compound; symmetry; case; method; remark; result
HfNiSi2; P4/nmm, #129; -; r2SCAN; -; volume 14.8 Å³/atom
TiSe5; Cmcm, #63; -; rev-vdW-DF2; -; "density 5.05 g/cm³; energy above competing phases -11 meV/atom; states at Fermi level 0.01 per eV per atom"
Fe13Ir3 (211); P4/mmm, #123; -; r2SCAN; -; surface energy 2.69 J/m2
Bi2MgTiO6; R3; (01-15) surface; r2SCAN; -; surface energy 0.93 J/m2
DyAl3 (210); Pm-3m, #221; -; r2SCAN; -; work function 3.44 eV
Y2BiO (001); P4/nmm, #129; -; r2SCAN+rVV10; -; work function 2.50 eV
KNa2BaFeTi3Si4O18; P1, #1; -; r2SCAN+U; -; "largest atomic moment 3.91 μB; magnetisation 0.00 T; lead of parallel spins over the best other order -2 meV per magnetic atom"
Nb3C; Pmmn, #59; -; r2SCAN; -; "mean linear thermal expansion at 300 K in the full quasi-harmonic approximation by r2SCAN 5.2 10⁻⁶/K; share of the positive part of the expansion at 300 K that modes with a negative Grüneisen parameter cancel, by r2SCAN 0.00 %"
Mg2AgAl (001); Cmcm, #63; -; r2SCAN; -; surface energy 0.85 J/m2
Sn2AsTe4; C2/m, #12; -; r2SCAN+rVV10; -; "elongation of the equilibrium shape 1.1; flatness of the equilibrium shape 1.356; share of the equilibrium shape on its main form of face 24 %; mean surface energy of the equilibrium shape 0.26 J/m²; formation energy of a 5 nm particle -0.032 eV per atom; sphericity of the equilibrium shape 0.91"
Li2BaMg3; P6/mmm, #191; -; r2SCAN+rVV10; -; "density 2.21 g/cm³; energy above competing phases 38 meV/atom; cohesive energy 1.85 eV/atom; states at Fermi level 0.59 per eV per atom"
HfZr5N5 (010); C2/m, #12; -; the study of adsorption in HSE06 (starting from r2SCAN's structures); -; adsorption energy of H by HSE06 -0.674 eV
Ho2Rh3Ga; R-3m; -; r2SCAN; -; "density 11.21 g/cm³; energy above competing phases -19 meV/atom; states at Fermi level 0.42 per eV per atom"
Sr2SBr2; P-3m1, #164; -; an optimally tuned hybrid (PBE-based, with a spin-orbit correction); -; calculated excess of the least direct gap over the band gap, by the optimally tuned hybrid 0.51 eV
Ca11Pb(O2)6F12; P1, #1; -; r2SCAN; -; bulk modulus 92 GPa
Ag2Al2Te3Se; C2, #5; -; HSE06+D3; -; calculated band gap 2.20 eV
chalcopyrite CuBSe2; -; -; r2SCANh; -; volume 16.9 Å³/atom
Gd4C2Cl5 (011); Immm, #71; -; r2SCAN; -; surface energy 0.30 J/m2
CaFeO(AsO4); P212121, #19; (120) facet; r2SCAN+U; -; surface energy 0.83 J/m2
V5Ge; P-3c1, #165; -; r2SCAN; -; calculated band gap 0.00 eV
ScMg5Pd6 (20-1); P2/m, #10; -; the study of a molecule's splitting in DFT (r2SCAN, on a path from the gas that only a learned potential relaxed); on (20−1); barrier to splitting gaseous H2S in r2SCAN 0.00 eV
spinel CuTi2S4; Fd-3m, #227; -; PBEsol; -; formation energy -1.23 eV/atom
Ca6PtAg5 (010); Cmmm, #65; -; r2SCAN; -; surface energy 0.65 J/m2
CaHg2Te3; Cc, #9; -; r2SCAN+rVV10; -; "density 7.09 g/cm³; energy above competing phases 136 meV/atom; cohesive energy 2.46 eV/atom"